Within r2SCAN+rVV10 shifted to the HSE06 gap, C7H12Cl3NO4 (P-1, No. 2) is found to have a refractive index at 589 nm (at 49° from a) of 1.58, a refractive index at 589 nm (at 52° from c) of 1.64 and a refractive index at 589 nm (at 44° from a) of 1.68.
Within r2SCAN shifted to the HSE06 gap, SrNpTaO6 (P-31c, No. 163) is found to have a refractive index at 589 nm (across c) of 2.12 and a refractive index at 589 nm (along c) of 1.83.
TlNiIrCl6 (P312) was studied in r2SCAN+U+rVV10 shifted to the HSE06 gap, where its refractive index at 589 nm (across c) equals 2.04 and its refractive index at 589 nm (along c) equals 2.05.
CsCeF6 (P42/m) was studied in r2SCAN shifted to the HSE06 gap, where its refractive index at 589 nm (across c) equals 1.62 and its refractive index at 589 nm (along c) equals 1.50.
Within r2SCAN shifted to the HSE06 gap, SrTcO3 (Imma, No. 74) is found to have a refractive index at 589 nm (along a) of 2.72, a refractive index at 589 nm (along b) of 2.72 and a refractive index at 589 nm (along c) of 2.74.
Ca2GdTaO6 (Pc) was studied in r2SCAN shifted to the HSE06 gap, where its refractive index at 589 nm (at 16° from c) equals 1.96, its refractive index at 589 nm (along b) equals 2.00 and its refractive index at 589 nm (at 18° from a) equals 2.01.
Within r2SCAN shifted to the HSE06 gap, CuZn2AlS4 (I-42m, No. 121) is found to have a refractive index at 589 nm (across c) of 2.41 and a refractive index at 589 nm (along c) of 2.40.
BaPdF4 (I4/mcm, No. 140) was studied in r2SCAN shifted to the HSE06 gap, where its refractive index at 589 nm (across c) equals 1.60 and its refractive index at 589 nm (along c) equals 1.64.
Within r2SCAN+rVV10 shifted to the HSE06 gap, C2H8Li2N8O8 (C2/c, No. 15) is found to have a refractive index at 589 nm (at 43° from c) of 1.52, a refractive index at 589 nm (along b) of 1.96 and a refractive index at 589 nm (at 31° from a) of 2.50.
Within r2SCAN+rVV10 shifted to the HSE06 gap, La6PdCl11 (C2/m) is found to have a refractive index at 589 nm (at 15° from c) of 1.41, a refractive index at 589 nm (along b) of 1.59 and a refractive index at 589 nm (at 20° from a) of 1.97.
CaEu2(BO3)2 (C2/m) was studied in r2SCAN shifted to the HSE06 gap, where its refractive index at 589 nm (along c) equals 1.97, its refractive index at 589 nm (along b) equals 1.97 and its refractive index at 589 nm (perpendicular to the bc plane) equals 2.15.
Within r2SCAN shifted to the HSE06 gap, NaLi2CuH4 (I-42m) is found to have a refractive index at 589 nm (across c) of 2.05 and a refractive index at 589 nm (along c) of 2.11.
K7CaY2B15O30 (R32, No. 155) was studied in r2SCAN shifted to the HSE06 gap, where its refractive index at 589 nm (across c) equals 1.54 and its refractive index at 589 nm (along c) equals 1.55.
PbMoF5 (C2/c, No. 15) was studied in r2SCAN+U shifted to the HSE06 gap, where its refractive index at 589 nm (at 9° from c) equals 1.68, its refractive index at 589 nm (along b) equals 1.68 and its refractive index at 589 nm (nearly perpendicular to the bc plane) equals 1.72.
Within r2SCAN+rVV10 shifted to the HSE06 gap, BaAgPuS3 (Cmcm) is found to have a refractive index at 589 nm (along a) of 3.15, a refractive index at 589 nm (along b) of 2.56 and a refractive index at 589 nm (along c) of 2.84.
Sn(SCN)F (Pnma, No. 62) was studied in r2SCAN+rVV10 shifted to the HSE06 gap, where its refractive index at 589 nm (along a) equals 2.35, its refractive index at 589 nm (along b) equals 2.00 and its refractive index at 589 nm (along c) equals 2.12.